compound  case  theory  migration barrier (in all three dimensions) [eV]
rock-salt magnesium monoxide  sulfur hopping between interstitial positions, neutral  HSE06  1.36